Calculated properties

Calculations on the decomposition of surface-bound CH₃OH to surface-bound CH₂OH and H on Rh(111) with 11.9 coadsorbed F atoms per nm² (supercell area of 1.01 nm²) with rev-vdW-DF2 (remark: not checked against measurements; includes a transfer of charge that depends on the cell, and is probably overstated) yield a ΔE of reaction with adsorbates at infinite separation of 0.37 eV.

Calculations on the reaction W(CO)5* → W(CO)4* + CO* (further dissociation; following W(CO)6 → W(CO)5* + CO*; the grafted W is bonded to four Pt of the surface) on Pt(111) surface, no adsorbates or surface termination groups (1.07 nm² supercell) with r²SCAN+rVV10 (remark: not checked against measurements; its electronic state is in doubt) yield a reaction energy of 0.06 eV and a ΔE to the best-site product found of -0.18 eV.

Calculations on the reaction H* + H* → H2(g) (recombinative desorption) at two bonded surface atoms (Ga-H and As-H) on otherwise bare GaAs (110) face strained +1.5% parallel to the surface (1.39 nm² supercell) with ωB97M-V//r²SCAN+rVV10 (remark: not checked against measurements) yield a reaction energy to the separated products of 0.25 eV, an energy of reaction to the adsorbed products (desorption not included) of 0.14 eV and an E_des of the gaseous product of 0.11 eV.

With r²SCAN+rVV10//rev-vdW-DF2, we obtain for the reaction CHC* → C2* + H* on Al-terminated NiAl(100) (remark: not checked against measurements) a ΔE of reaction with adsorbates at infinite separation of 0.24 eV.

Calculations on the reaction AlH(CH3)2* → Al(CH3)2* + H* on Al-terminated γ-TiAl(110) precovered with 10.2 CH3 per nm² (supercell area of 1.37 nm²) with RPBE//rev-vdW-DF2 (remark: this method puts whole depositions too far uphill; the surface itself rearranges; an adsorbed state may be short-lived; it may split as it lands; a bond is so stretched that an adsorbate may be little more than its pieces; the layer rearranges into a higher form than its reference, and a lower one may exist; the layer rearranges into a lower form than its reference; the layer has a lower arrangement that the search missed; may include a further rebuilding of the surface) yield a ΔE of reaction with adsorbates at infinite separation of 1.02 eV.

With RPBE//rev-vdW-DF2, we obtain for the surface reaction Si₃H₈_ad → SiH₃SiHSiH₃_ad + H_ad on Si-terminated TaSi₂(101̄2) in the presence of 7.9 coadsorbed Br per nm² (supercell area of 1.53 nm²) (remark: not checked against measurements; the surface itself rearranges; an adsorbed state may be short-lived; it may split as it lands; the layer has a lower arrangement that the search missed; may include a further rebuilding of the surface) a ΔE of reaction with adsorbates at infinite separation of 1.47 eV.

With RPBE//rev-vdW-DF2, we obtain for CH₃NCH₂* → CH₃NCH* + H* on D0₂₃-ZrAl₃(110), Al-terminated (remark: not checked against measurements) a ΔE of reaction with adsorbates at infinite separation of -0.42 eV.

With HSE06-D3(BJ)//r²SCAN+rVV10 with a CCSD(T) cluster correction, we obtain for the etch step (*N)SiF3 + H2S(g) → *NH + SiF3(SH)(g) (H2S breaking the last Si-N back bond; once the site has reacted with 2 HF; the site also has a dative bond) on (0001)-oriented β-Si₃N₄ covered by NH₂ and NH species at respective areal densities of 6.0 and 6.0 per nm² (cell area 1.50 nm²) (remark: not checked against measurements; other bonds change too; the reference surface relaxed to a lower form) an energy of the separated products relative to the separated reactants of 0.38 eV, an energy of reaction from infinitely separated reactants to surface-bound products prior to desorption of -0.40 eV and a desorption energy of the gas-phase product of 0.78 eV.

Calculations on the reaction Ir(cod)(Cp)* + H* → Ir(cod)* + CpH* on Ir(100) (cod: 1,5-cyclooctadiene) with rev-vdW-DF2 (remark: this method puts whole depositions too far uphill) yield a ΔE of reaction with adsorbates at infinite separation of -3.24 eV.

Calculations on the reaction Ti(N(CH3)2)2Cl2* + SiI3* → Ti(N(CH3)2)2Cl* + SiClI3* on Si-terminated C49-TiSi2(021) (axes a < c < b) with optB88-vdW//rev-vdW-DF2 (remark: this method puts whole depositions too far uphill; the surface itself rearranges; an adsorbate has partly split) yield a ΔE of reaction with adsorbates at infinite separation of 1.11 eV.

Calculations on the ligand transfer O* + Hacac → O-H* + acac*, which hands acac to a top W atom (originally bonded to 5 O) on bare monoclinic WO3(001) (1.08 nm² cell) with rev-vdW-DF2//r²SCAN+rVV10 (remark: not checked against measurements; its electronic state is in doubt; other bonds change too) yield a reaction energy relative to the separated reactants of 2.44 eV.

With RPBE//rev-vdW-DF2, we obtain for the reaction SiClN(CH3)2* → SiN(CH3)2* + Cl* on Si-terminated HfSi(210) (axes b < c < a) (remark: not checked against measurements) a ΔE of reaction with adsorbates at infinite separation of -0.26 eV.

With rev-vdW-DF2, we obtain for the reaction MoH2(cyclo[CCHCHCHCH])(Cp)* → MoH2(Cp)* + cyclo[CCHCHCHCH]* on Si-terminated Mo5Si3(110) (remark: this method puts whole depositions too far uphill) a ΔE of reaction with adsorbates at infinite separation of -0.87 eV.

With r²SCAN+rVV10//rev-vdW-DF2, we obtain for the elementary step CH₃OH* → CH₂OH* + H* on the Ru(101̄5) surface precovered by 1.2 chd nm⁻² (1.69 nm² cell, chd: 1,3-cyclohexadiene) (remark: not checked against measurements) a ΔE of reaction with adsorbates at infinite separation of -0.36 eV.

With rev-vdW-DF2, we obtain for the reaction Si2H6* → 2 SiH3* on Si-terminated CoSi2(111) precovered with 2.7 (Cp) per nm² (supercell area of 1.49 nm²) (remark: not checked against measurements; the search may have missed a lower arrangement of the layer) a ΔE of reaction with adsorbates at infinite separation of -0.87 eV.

Calculations on the reaction O-H* + O-AlMe(OiPr)* → (O)2Al(OiPr)* + CH4 (later ligand exchange; following O-H* + AlMe2(OiPr) → O-AlMe(OiPr)* + CH4; the grafted Al is bonded to one O and one OH of the surface) on Si(100)-(2×1), with one OH and one H on each dimer, and every OH on the same side of the row (1.18 nm² cell) with rev-vdW-DF2//r²SCAN+rVV10 (remark: not checked against measurements) yield a reaction energy to the separated products of -0.35 eV, an energy change to the adsorbed products, before desorption of -0.47 eV and a desorption energy E_des of the gaseous product of 0.12 eV.